DFT results

## La-doped wurtzite AlN with La on 8.33% of cation sites, (0001) film, -1% biaxial strain, one Al₄₄La₄N₄₈ SQS, lowest-barrier unconstrained switching path found, 48 f.u.
r2SCAN+rVV10 results
remark: not checked against measurements
energy barrier for polarization reversal: 54.5 meV per formula unit

## W (space group Im3̄m, cubic), vacancy-mediated jump of one Ti solute atom into an adjacent vacant W site, d = 2.74 Å, Δ(x, y, z) = (0.5, 0.5, 0.5) in fractional coordinates
RPBE results
remark: not checked against measurements
energy barrier Eb: 1.22 eV

## added Al atom in a-HfSiO₄, q = +1 e, averaged over the simulation cells
r2SCAN+rVV10 on r2SCAN geometries results
remark: not checked against measurements; a learned potential made the glass
barrier to diffuse 10 Å from its lowest-energy site: 2.58 eV

## OH-terminated α-cristobalite SiO₂(101) bearing 4.9 single Si–OH groups per square nanometer, C atom (in a molecule with no bond to the surface; bonded to 2 C and Si) of intact adsorbed SiPh(OMe)3, areal coverage of 0.61 per square nanometer
PBEsol ΔSCF on r2SCAN+rVV10 geometries results
remark: its lab check passed, but had no case like this
C 1s core-electron binding energy (CEBE) from the adsorbate-free substrate's vacuum level on a scale anchored to one measured line: 290.52 eV

## bare C54-phase TiSi₂(001), H2O adsorbed on a full inhibitor layer of (dimethylamino)trimethylsilane (bound by SiMe3(NMe2) → SiC3H9* + C2H6N*; 1.3 per nm²), surface cell area 1.57 nm²
transition-state theory on rev-vdW-DF2//r2SCAN+rVV10 results
remark: r2SCAN+rVV10 missed its lab check on layers' densities and losses; the slab has a lower form
Arrhenius parameter Ea of molecular desorption at 250 °C: 0.56 eV
base-10 logarithm of the rate constant for desorption of the intact molecule in s⁻¹ at 150 °C: 9.1
base-10 logarithm of the rate constant for desorption of the intact molecule in s⁻¹ at 250 °C: 10.4
base-10 logarithm of the rate constant for desorption of the intact molecule in s⁻¹ at 350 °C: 11.2
base-10 logarithm of the rate constant for desorption of the intact molecule in s⁻¹ at 450 °C: 11.8

## Mo substituting for Ni in amorphous Ni₆₀Nb₄₀, sample mean, one value per site
DFT-r2SCAN results
remark: a learned potential made the glass
electrons lost by Mo according to Bader charge analysis: -0.14 e
Bader atomic volume of Mo: 16.4 Å^3
magnetic moment of Mo: 0.0 μ_B
d_min(Mo–X), X = any neighbouring atom: 2.48 Å

## non-crystalline InGaZnO₄ carrying 6.9 OH per nm² of surface, N atom (bonded to 2 C and Ta, and to Ga of the surface) of intact adsorbed Ta(NMe2)5, areal coverage of 0.86 per square nanometer
HSE06 ΔSCF on r2SCAN+rVV10 geometries results
remark: its lab check passed, but had no case like this; one small patch, and a learned potential made the glass; the surface is metastable, as it has a lower form; at best metastable, as a reacted form is lower
N 1s core-electron binding energy (CEBE) from the adsorbate-free substrate's vacuum level on a scale anchored to one measured line: 403.07 eV

## antipolar o-phase of ZrO₂ with space group P 2_1/b 2_1/c 2_1/a (Pbca), epitaxially strained to the (001) plane of the polar phase at 0% biaxial strain, in its own lowest-energy orientation
r2SCAN+rVV10 results
mean Zr charge state from Bader partitioning, positive for electron loss: 2.69 e
mean O charge state from Bader partitioning, positive for electron loss: -1.34 e

## Cl-covered Si(001)-2×1, band of the Si-Cl stretch of Cl bonded to Si (one mode per cell) at the reacting site before the step H(g) + Cl* → HCl(g) (at a surface Si atom), 2.4 nm² cell
rev-vdW-DF2 results
⟨d⟩ of the stretching bonds: 2.074 Å

## the fourth intermediate in the aqueous cleavage of the Si-N bond of Si(NH2)2F-NHSiH3 (a cluster model of silicon nitride) by two HF, 3 further explicit waters, etchant at 1 mol/L, its parts already together, associative path; at this point: adduct
B3LYP-D4/C-PCM results
Si(central)–N(leaving) bond length: 1.988 Å

## intermetallic Ni₂Al₃ (space group P3̄m1, trigonal), O hopping between interstitial positions, along [001], the slowest diffusion direction
PBEsol + harmonic transition-state theory on rescaled r2SCAN geometries and vibrations results
remark: not checked against measurements; a lower path may have been missed; reaching this path from the most stable site may cost more
log₁₀[D(100 °C)/(m² s⁻¹)]: -49.8
log₁₀[D(400 °C)/(m² s⁻¹)]: -30.4
log₁₀[D(800 °C)/(m² s⁻¹)]: -21.4
effective activation energy of diffusivity, −kB d(ln D)/d(1/T), at 400 °C: 3.22 eV
log10 D0 (D0 in m²/s, T = 400 °C): -6.3

## the gas-phase dissociative ionization e⁻ + SiMe(NCO) → Si(NCO) + CH3⁺ + 2 e⁻
B2GP-PLYP-D3(BJ)//ωB97X-D3(BJ) results
remark: not checked against measurements
Eth (thermochemical, 0 K): 12.81 eV

## GaN (P63mc) at a doping level of 2.7×10²¹ cm⁻³ (6.25% substitution of Ga by Be), without spin-orbit coupling, periodic arrangement of neutral dopant atoms, undoped bulk r2SCAN cell dimensions
DFT-r2SCAN results
remark: the same calculation in HSE06 missed its lab check
shift of the absorption onset to higher energy on adding as many holes to the rigid bands of the undoped host: 0.492 eV
conductivity effective mass of the undoped host with the same number of holes in the rigid-band model: 1.44 m_e
bare plasma energy for the same number of holes in the rigid bands of the undoped host: 1.62 eV

## non-crystalline HfO₂ with 6.7 surface OH groups per square nanometer, reaction [C2H5S]* + HfCp(NMe2)3 → NMe2* + [C2H5S]Hf(C5H5)(NMe2)2 (HfCp(NMe2)3 = (cyclopentadienyl)tris(dimethylamido)hafnium) at a full inhibitor layer of ethanethiol (bound by EtSH + OH* → C2H5S* + H2O; 3.3 per nm²), surface cell area 1.19 nm²
optB88-vdW//r2SCAN+rVV10 results
remark: not checked against measurements; one patch of a glass that a learned potential made; the separated products may be too high
reaction energy from the separated reactants to the separated products: 0.02 eV

## Nb on Ti's site in amorphous Ti42C17N41, mean over sites
PBEsol on r2SCAN geometries results
remark: not checked against measurements; a learned potential made the glass; sites were chosen for an easy hop of the host's atom
binding energy of the solute–V_Ti pair at neighbouring sites (positive = bound): 0.08 eV
activation barrier for a jump into an adjacent vacant Ti site: 1.78 eV
difference in vacancy-mediated diffusion activation energy from Ti self-diffusion, taken as barrier difference less vacancy binding energy: 0.32 eV

## 2H-WSe₂ (space group P6₃/mmc, hexagonal), N incorporated on the Se sublattice, chemical potentials referenced to the elemental phases
DFT-HSE06 results
remark: not checked against measurements
defect formation energy at mid-gap: 1.22 eV
defect charge state q (EF at midgap): -1 e
formation energy in the 0 charge state with the Fermi level at the valence band maximum: 1.51 eV
formation energy in the -1 charge state with the Fermi level at the valence band maximum: 1.97 eV